DFT results

| compound | system | theory | remark | result |
|---|---|---|---|---|
| rearranged form of amorphous Si3N4 with NH2 and NH, after adsorbing 3.4 HCl per nm² | reaction HCl(g) → HCl(surface, split or whole), 1.16 nm² cell | rev-vdW-DF2//r2SCAN+rVV10 | not checked against measurements; a rebuilt layer, which a real surface needn't reach; its edge-sharing tetrahedra may be unusually reactive; one patch of a glass that a learned potential made | cumulative average reaction energy up to this coverage, starting from zero -1.61 eV; incremental reaction energy, averaged from 1.7 per nm² up to this coverage -1.48 eV |
| Al(110) slab, initially bare, with Cl surface coverage of 6.7 atoms per square nanometre | reaction 1/2 Cl2(g) → Cl(surface), 0.90 nm² slab cell | r2SCAN+rVV10 | this method missed its lab check | cumulative average reaction energy up to this coverage, starting from zero -2.49 eV; incremental reaction energy, averaged from 4.4 per nm² up to this coverage -2.46 eV |
| initially bare monoclinic HfO2(-111), after adsorbing 0.8 HCl per nm² | reaction HCl(g) → HCl(surface, split or whole), 1.31 nm² cell | RPBE//r2SCAN+rVV10 | not checked against measurements | cumulative average reaction energy up to this coverage, starting from zero -1.24 eV |
| Si(111) terminated with 1 ML H (one per top Si atom) and loaded with 2.6 HF/nm² | reaction HF(g) → HF(surface, split or whole), 1.15 nm² slab cell | rev-vdW-DF2//r2SCAN+rVV10 | r2SCAN+rVV10 missed its lab check on metals; a rebuilt layer, which a real surface needn't reach | cumulative average reaction energy up to this coverage, starting from zero -1.03 eV; incremental reaction energy, averaged from 1.7 per nm² up to this coverage -1.46 eV |
| HF-adsorbed α-quartz SiO2(0001) (0.7 molecules/nm², initially bare with Si–O–Si termination) | reaction HF(g) → HF(surface, split or whole), 1.44 nm² slab cell | RPBE//r2SCAN+rVV10 | not checked against measurements; a rebuilt layer, which a real surface needn't reach | cumulative average reaction energy up to this coverage, starting from zero -1.19 eV |
| Ir(111) slab, initially bare, with Cl surface coverage of 11.8 atoms per square nanometre | reaction Cl(g) → Cl(surface), 0.76 nm² slab cell | r2SCAN+rVV10 | this method missed its lab check; a rebuilt layer, which a real surface needn't reach | cumulative average reaction energy up to this coverage, starting from zero -2.81 eV |
| AlN(10-10), with one F on each top Al and one H on each top N, after replacing 6.5 N per nm² by 3 F each | reaction N(surface) + 3 HF(g) → 3 F(surface) + NH3(g), 0.93 nm² slab cell | RPBE//r2SCAN+rVV10 | not checked against measurements; a rebuilt layer, which a real surface needn't reach | cumulative average reaction energy up to this coverage, starting from zero -2.63 eV; incremental reaction energy, averaged from 4.3 per nm² up to this coverage -3.63 eV |
| initially bare Cu(110), after adsorbing 2.8 Cl per nm² | reaction 1/2 Cl2(g) → Cl(surface), 0.72 nm² cell | r2SCAN+rVV10 | this method missed its lab check | cumulative average reaction energy up to this coverage, starting from zero -2.56 eV; incremental reaction energy, averaged from 1.4 per nm² up to this coverage -2.58 eV |
| originally adsorbate-free Ge(100) with buckled dimer rows in p(2×2) order, with 1.6 Cl nm⁻² added by adsorption | reaction 1/2 Cl2(g) → Cl(surface), 1.28 nm² slab cell | rev-vdW-DF2//r2SCAN+rVV10 | r2SCAN+rVV10 missed its lab check on metals | cumulative average reaction energy up to this coverage, starting from zero -2.02 eV |